Q: What does r2SCAN+SOC give for a neutral Ir-on-Ta antisite in ZrTa2Ir2Ga2 (R-3m) (28-atom cell)?
A: The electronic DOS in a window of about ±0.4 eV centered on the Fermi energy is 0.407 states/eV per atom.

Q: What does r2SCAN meta-GGA give for cubic PbRhMo₆ (Pm3̄)?
A: The electronic DOS in a window of about ±0.4 eV centered on the Fermi energy is 0.814 states/eV per atom and the formation energy referenced to the Pm3̄n phases of Mo₃Rh and Mo₃Pb is 19.75 meV atom⁻¹.

Task: estimate the SOGGA result for tetragonal ZnRhRuTi (P4mm).
Answer: electronic DOS in a window of about ±0.4 eV centered on the Fermi energy 0.573 states/eV per atom

Task: estimate the HSE06 hybrid DFT result for a neutral vacancy on the Sn sublattice (next to 1 Co and 8 Sn) in trigonal Sn₈Co (P31m) (cell size N_atoms = 27).
Answer: electronic DOS in a window of about ±0.4 eV centered on the Fermi energy 0.474 states/eV per atom

Task: estimate the r2SCAN+D3(BJ) result for triclinic Sn₂Ti₂SSe₇ (P1).
Answer: electronic DOS in a window of about ±0.4 eV centered on the Fermi energy 0.317 states/eV per atom

Q: What does HSE06 hybrid DFT give for cubic Au₇Pt (Fm3̄m)?
A: The electronic DOS in a window of about ±0.4 eV centered on the Fermi energy is 0.212 states/eV per atom.

Q: What does r2SCAN+SOC give for a neutral N interstitial in VPdNi4 (F-43m) (24-atom cell)?
A: The electronic DOS in a window of about ±0.4 eV centered on the Fermi energy is 0.963 states/eV per atom.

Task: estimate the DFT (PBEsol) result for hexagonal Ag₅Au (P6̄2m).
Answer: electronic DOS in a window of about ±0.4 eV centered on the Fermi energy 0.276 states/eV per atom

Q: What does DFT (PBEsol) give for Nb substituting for W in D019 WCo3 (P63/mmc) (1 in 6)?
A: The electronic DOS in a window of about ±0.4 eV centered on the Fermi energy is 0.843 states/eV per atom, the near-EF spin polarization is -4.45 %, the total spin moment per cell is 4.253 μB and the maximum local spin moment is 0.307 μB.

Q: What does mBEEF give for a neutral vacancy on the Y sublattice (18-fold site) in hexagonal Al₃Ni₂Y (P6/mmm) (cell size N_atoms = 36)?
A: The electronic DOS in a window of about ±0.4 eV centered on the Fermi energy is 0.444 states/eV per atom.

Task: estimate the r2SCAN meta-GGA result for Mo substituting for Nb (14-fold site) in Ta4Nb3V (P4/mmm) (1 in 12).
Answer: electronic DOS in a window of about ±0.4 eV centered on the Fermi energy 1.345 states/eV per atom

Task: estimate the r2SCAN meta-GGA result for orthorhombic Ti₁₅TaN₈ (Imm2).
Answer: electronic DOS in a window of about ±0.4 eV centered on the Fermi energy 0.459 states/eV per atom

Task: estimate the DFT (PBEsol) result for neutral Au on the Pd site (site 3 of 3) in orthorhombic AuPd₅Fe₂ (Pbam) (cell size N_atoms = 32).
Answer: electronic DOS in a window of about ±0.4 eV centered on the Fermi energy 1.022 states/eV per atom, near-EF spin polarization -63.91 %, total spin moment per cell 32.49 μB and maximum local spin moment 3.305 μB

Task: estimate the DFT (PBEsol) result for orthorhombic RuLiO₃ (Pnma).
Answer: electronic DOS in a window of about ±0.4 eV centered on the Fermi energy 0.649 states/eV per atom

Task: estimate the v2-sregTM result for Au incorporated on the Cu sublattice in cubic CuCo₄Ta (F4̄3m) (1 out of 4).
Answer: electronic DOS in a window of about ±0.4 eV centered on the Fermi energy 1.075 states/eV per atom, near-EF spin polarization -45.27 %, total spin moment per cell 17.11 μB and maximum local spin moment 1.235 μB

Task: estimate the DFT (PBEsol) result for Cr incorporated on the Nb sublattice in tetragonal Mo₃Nb₂Ti (P4/mmm) (1 out of 8).
Answer: electronic DOS in a window of about ±0.4 eV centered on the Fermi energy 0.962 states/eV per atom